Calculated properties

Formula  Space group  System  Theory  Remark  ω_max(Γ) [cm^-1]
In3GaP4  Cm  on the lattice of In3GaAs4  GGA-PBE  without LO-TO splitting  282